Within rev-vdW-DF2, 5-layer MoS2 with AbA CaC AbA CaC AbA stacking (stacking written from the bottom layer up, anion sites capitalized) (remark: not checked against measurements) is found to have a valence band maximum relative to the vacuum above of -5.555 eV and a conduction band minimum relative to the vacuum above of -4.606 eV.
Within LDA, a parallel bilayer of GaSe-type AlS on H-MoTe2 in AbA CaaC stacking (stacking sequence read from the bottom up, capital letters denote anions, lattice-matched by strain) (remark: not checked against measurements) is found to have a valence band maximum relative to the vacuum above of -5.125 eV and a conduction band minimum relative to the vacuum above of -4.434 eV.
a bilayer van der Waals heterostructure of PtSe2 on ZrS2 with parallel AbC BcA stacking (stacking sequence read from the bottom up, capital letters denote anions, lattice-matched by strain) was studied in rev-vdW-DF2 (remark: not checked against measurements), where its valence band maximum relative to the vacuum above equals -5.804 eV and its conduction band minimum relative to the vacuum above equals -5.366 eV.
multilayer WS2 with 4 layers arranged as AbA–BcB–CaC–AcA (stacking written from the bottom layer up, anion sites capitalized) was studied in HSE06 on r2SCAN+rVV10 geometries (remark: not checked against measurements), where its valence band maximum relative to the vacuum above (at Γ) equals -5.582 eV, its share of the valence band maximum on layer 1 from the bottom equals 7 %, its share of the valence band maximum on layer 2 from the bottom equals 35 %, its share of the valence band maximum on layer 3 from the bottom equals 45 %, its share of the valence band maximum on layer 4 from the bottom equals 13 % and its conduction band minimum relative to the vacuum above (at K) equals -3.899 eV.
Within HSE06 on r2SCAN+rVV10 geometries, a 3-layer stack of GaSe in AbbA CaaC AbbA stacking (stacking written from the bottom layer up, anion sites capitalized) (remark: not checked against measurements) is found to have a valence band maximum relative to the vacuum above (at 0.12 of the way from Γ to M) of -5.819 eV, a share of the valence band maximum on layer 1 from the bottom of 25 %, a share of the valence band maximum on layer 2 from the bottom of 50 %, a share of the valence band maximum on layer 3 from the bottom of 25 %, a conduction band minimum relative to the vacuum above (at Γ) of -3.575 eV and a share of the conduction band minimum on layer 1 from the bottom of 29 %.
Within rev-vdW-DF2 with spin-orbit coupling, a parallel bilayer of WSe2 in AbA BcB stacking (sites lettered from the bottom, anions in capitals) (remark: not checked against measurements) is found to have a valence band maximum relative to the vacuum above (at K) of -5.085 eV, a share of the valence band maximum on layer 1 from the bottom of 1 %, a share of the valence band maximum on layer 2 from the bottom of 99 %, a conduction band minimum relative to the vacuum above (at 0.56 of the way from Γ to K) of -4.014 eV, a share of the conduction band minimum on layer 1 from the bottom of 60 % and a share of the conduction band minimum on layer 2 from the bottom of 40 %.
Within HSE06 on r2SCAN+rVV10 geometries, a 5-layer stack of BN in Ab Bc Cb Ac Ca stacking (stacking written from the bottom layer up, anion sites capitalized) (remark: not checked against measurements) is found to have a valence band maximum relative to the vacuum above (at 0.95 of the way from Γ to K) of -6.625 eV, a share of the valence band maximum on layer 1 from the bottom of 0.00 %, a share of the valence band maximum on layer 2 from the bottom of 0.00 %, a share of the valence band maximum on layer 3 from the bottom of 1 %, a share of the valence band maximum on layer 4 from the bottom of 38 % and a share of the valence band maximum on layer 5 from the bottom of 61 %.
Within LDA, a 0°-aligned H-MoTe2 homobilayer with the top layer's anions over the bottom layer's cations (AbA BcB) (compressed along the stacking direction at 2 GPa, stacking written bottom first, anions in caps) (remark: not checked against measurements) is found to have a valence band maximum relative to the vacuum above of -4.851 eV and a conduction band minimum relative to the vacuum above of -4.142 eV.
a bilayer van der Waals heterostructure of HfS2 on ZrS2 in the antiparallel AbC AcB configuration (stacking sequence read from the bottom up, capital letters denote anions, lattice-matched by strain) was studied in optB86b-vdW (remark: not checked against measurements), where its valence band maximum relative to the vacuum above equals -6.447 eV and its conduction band minimum relative to the vacuum above equals -5.418 eV.
a bilayer van der Waals heterostructure of PtSe2 on SnS2 in the antiparallel AbC AcB configuration (stacking sequence read from the bottom up, capital letters denote anions, lattice-matched by strain) was studied in rev-vdW-DF2 (remark: not checked against measurements), where its valence band maximum relative to the vacuum above equals -5.827 eV and its conduction band minimum relative to the vacuum above equals -5.349 eV.
2D NbOCl2 (monolayer, NbOI2 prototype) (subjected to +1% biaxial strain, after structural optimization of a polar input geometry) was studied in PBEsol (remark: not checked against measurements), where its valence band maximum relative to the vacuum above equals -5.932 eV and its conduction band minimum relative to the vacuum above equals -5.064 eV.
Within PBEsol, single-layer In2Se3 (α-In2Se3 prototype) (subjected to +1% biaxial strain, after structural optimization of a polar input geometry, tetracoordinate metal beneath hexacoordinate metal) (remark: not checked against measurements) is found to have a valence band maximum relative to the vacuum above of -6.390 eV and a conduction band minimum relative to the vacuum above of -5.625 eV.
a bilayer of α-In2Se3-type In2S3 (fourfold side down) in AbBcA BcCaB stacking (sites lettered from the bottom, anions in capitals) was studied in HSE06 on r2SCAN+rVV10 geometries (remark: not checked against measurements; a layer's own planes slip at some shifts, so it may keep its form only by symmetry), where its valence band maximum relative to the vacuum above (at 0.25 of the way from Γ to M) equals -7.747 eV, its share of the valence band maximum on layer 1 from the bottom equals 0.00 %, its share of the valence band maximum on layer 2 from the bottom equals 100 %, its conduction band minimum relative to the vacuum above (at Γ) equals -7.325 eV, its share of the conduction band minimum on layer 1 from the bottom equals 97 % and its share of the conduction band minimum on layer 2 from the bottom equals 3 %.
Within HSE06 on r2SCAN+rVV10 geometries, an antiparallel bilayer of SnS2 on ZrS2 in AbC AcB stacking (sites lettered from the bottom, anions in capitals, strained to a common lattice) (remark: not checked against measurements) is found to have a valence band maximum relative to the vacuum above (at Γ) of -7.089 eV, a share of the valence band maximum on layer 1 from the bottom of 99 %, a share of the valence band maximum on layer 2 from the bottom of 1 %, a conduction band minimum relative to the vacuum above (at M) of -5.103 eV, a share of the conduction band minimum on layer 1 from the bottom of 99 % and a share of the conduction band minimum on layer 2 from the bottom of 1 %.
Within rev-vdW-DF2 with spin-orbit coupling, an antiparallel bilayer of GaS in AbbA BaaB stacking (stacking written from the bottom layer up, anion sites capitalized) (remark: not checked against measurements) is found to have a valence band maximum relative to the vacuum above (at 0.17 of the way from Γ to K) of -6.153 eV, a share of the valence band maximum on layer 1 from the bottom of 50 %, a share of the valence band maximum on layer 2 from the bottom of 50 %, a conduction band minimum relative to the vacuum above (at Γ) of -4.094 eV, a share of the conduction band minimum on layer 1 from the bottom of 50 % and a share of the conduction band minimum on layer 2 from the bottom of 50 %.
a bilayer of H-WSTe (S-W-Te from the bottom) on WSe2 in AbA CbC stacking (sites lettered from the bottom, anions in capitals, strained to a common lattice) was studied in rev-vdW-DF2 (remark: not checked against measurements), where its valence band maximum relative to the vacuum above equals -3.859 eV and its conduction band minimum relative to the vacuum above equals -3.268 eV.
monolayer SnS2 on a polar monolayer of CuInP2Se6 (√3×√3 on 1×1 cells, rotated by 30°, the polar layer strained to fit, the polar layer's dipole towards SnS2, which lies on its side with the Cu) was studied in optB86b-vdW (remark: not checked against measurements), where its valence band maximum relative to the vacuum above equals -5.683 eV and its conduction band minimum relative to the vacuum above equals -5.346 eV.
a 180°-twisted SnS2 bilayer with AbC AcB stacking (stacking written from the bottom layer up, anion sites capitalized) was studied in r2SCAN+rVV10 (remark: not checked against measurements), where its valence band maximum relative to the vacuum above (at 0.32 of the way from Γ to M) equals -7.083 eV, its share of the valence band maximum on layer 1 from the bottom equals 55 %, its share of the valence band maximum on layer 2 from the bottom equals 45 %, its conduction band minimum relative to the vacuum above (at M) equals -5.255 eV, its share of the conduction band minimum on layer 1 from the bottom equals 39 % and its share of the conduction band minimum on layer 2 from the bottom equals 61 %.
8-layer 3R-MoSe2 (AbA BcB CaC AbA BcB CaC AbA BcB) (stacking written from the bottom layer up, anion sites capitalized) was studied in HSE06 on r2SCAN+rVV10 geometries (remark: not checked against measurements), where its valence band maximum relative to the vacuum above (at Γ) equals -5.502 eV, its share of the valence band maximum on layer 1 from the bottom equals 0.00 %, its share of the valence band maximum on layer 2 from the bottom equals 0.00 %, its share of the valence band maximum on layer 3 from the bottom equals 0.00 %, its share of the valence band maximum on layer 4 from the bottom equals 1 % and its share of the valence band maximum on layer 5 from the bottom equals 9 %.
Within optB86b-vdW, an untwisted (0°) bilayer of ZrS2 atop GaSe with the bottom-to-top stacking sequence AbbA BcA (stacking sequence read from the bottom up, capital letters denote anions, lattice-matched by strain) (remark: not checked against measurements) is found to have a valence band maximum relative to the vacuum above of -6.017 eV and a conduction band minimum relative to the vacuum above of -5.393 eV.
a WSe2-on-MoSe2-on-WSe2 trilayer whose bottom, middle and top layers occupy AbA, BcB and CaC sites (stacking sequence read from the bottom up, capital letters denote anions, lattice-matched by strain) was studied in r2SCAN+rVV10 (remark: not checked against measurements), where its valence band maximum relative to the vacuum above (at Γ) equals -5.241 eV, its share of the valence band maximum on layer 1 from the bottom equals 16 %, its share of the valence band maximum on layer 2 from the bottom equals 50 %, its share of the valence band maximum on layer 3 from the bottom equals 34 %, its conduction band minimum relative to the vacuum above (at K) equals -4.023 eV and its share of the conduction band minimum on layer 1 from the bottom equals 0.00 %.
Within LDA, a bilayer of WSSe (S-W-Se from the bottom) in AbA BcB stacking (stacking written from the bottom layer up, anion sites capitalized) (remark: not checked against measurements) is found to have a valence band maximum relative to the vacuum above of -4.645 eV and a conduction band minimum relative to the vacuum above of -3.564 eV.
the SnS2/Ga2Se3 heterobilayer with polar α-In2Se3-type Ga2Se3 (1×1 on 1×1, polar layer lattice-matched by strain and polarized toward SnS2, contact on its tetrahedral side) was studied in rev-vdW-DF2 with spin-orbit coupling (remark: not checked against measurements; rough, as the gap is nearly or fully closed), where its valence band maximum relative to the vacuum above (at 0.24 of the way from Γ to M) equals -5.466 eV, its share of the valence band maximum on layer 1 from the bottom equals 100 %, its share of the valence band maximum on layer 2 from the bottom equals 0.00 %, its conduction band minimum relative to the vacuum above (at M) equals -5.489 eV, its share of the conduction band minimum on layer 1 from the bottom equals 5 % and its share of the conduction band minimum on layer 2 from the bottom equals 95 %.
untwisted (0°) bilayer ZrSe2 in the AbC BcA registry (stacking written from the bottom layer up, anion sites capitalized) was studied in rev-vdW-DF2 (remark: not checked against measurements), where its valence band maximum relative to the vacuum above equals -5.710 eV and its conduction band minimum relative to the vacuum above equals -5.442 eV.
Within HSE06 on r2SCAN+rVV10 geometries, an untwisted (0°) bilayer of SnS2 atop GaSe with the bottom-to-top stacking sequence AbbA BcA (stacking sequence read from the bottom up, capital letters denote anions, lattice-matched by strain) (remark: not checked against measurements) is found to have a valence band maximum relative to the vacuum above (at 0.24 of the way from Γ to K) of -6.369 eV, a share of the valence band maximum on layer 1 from the bottom of 93 %, a share of the valence band maximum on layer 2 from the bottom of 7 %, a conduction band minimum relative to the vacuum above (at M) of -5.023 eV, a share of the conduction band minimum on layer 1 from the bottom of 2 % and a share of the conduction band minimum on layer 2 from the bottom of 98 %.
an untwisted (0°) bilayer of SnS2 atop GaS with the bottom-to-top stacking sequence AbbA BcA (stacking sequence read from the bottom up, capital letters denote anions, lattice-matched by strain) was studied in rev-vdW-DF2 (remark: not checked against measurements), where its valence band maximum relative to the vacuum above equals -6.351 eV and its conduction band minimum relative to the vacuum above equals -5.401 eV.
Within HSE06 on r2SCAN+rVV10 geometries, a bilayer of WSSe (S-W-Se from the bottom) on MoSSe (S-Mo-Se from the bottom) in AbA BaB stacking (sites lettered from the bottom, anions in capitals, strained to a common lattice) (remark: not checked against measurements) is found to have a valence band maximum relative to the vacuum above (at Γ) of -4.838 eV, a share of the valence band maximum on layer 1 from the bottom of 77 %, a share of the valence band maximum on layer 2 from the bottom of 23 %, a conduction band minimum relative to the vacuum above (at K) of -3.258 eV, a share of the conduction band minimum on layer 1 from the bottom of 0.00 % and a share of the conduction band minimum on layer 2 from the bottom of 100 %.
Within optB86b-vdW, a parallel bilayer of PtSe2 on GaSe in AbbA CaB stacking (sites lettered from the bottom, anions in capitals, strained to a common lattice) (remark: not checked against measurements) is found to have a valence band maximum relative to the vacuum above of -5.576 eV and a conduction band minimum relative to the vacuum above of -4.487 eV.
Within rev-vdW-DF2, a bilayer of α-In2Se3-type Ga2Se3 (fourfold side down) in AbBcA CbBaC stacking (stacking written from the bottom layer up, anion sites capitalized) (remark: not checked against measurements; rough, as the gap is nearly or fully closed) is found to have a valence band maximum relative to the vacuum above of -6.176 eV and a conduction band minimum relative to the vacuum above of -6.148 eV.
Within LDA, a stack of MoS2, WS2 and WS2 (bottom to top) in AbA BcB CbC stacking (stacking sequence read from the bottom up, capital letters denote anions, lattice-matched by strain) (remark: not checked against measurements) is found to have a valence band maximum relative to the vacuum above of -5.387 eV and a conduction band minimum relative to the vacuum above of -4.398 eV.
Within PBEsol, a single layer of Ga2S3 adopting an α-In2Se3-type lattice (relaxed from a polar start, fourfold metal below and sixfold above) (remark: not checked against measurements) is found to have a valence band maximum relative to the vacuum above of -6.783 eV and a conduction band minimum relative to the vacuum above of -5.033 eV.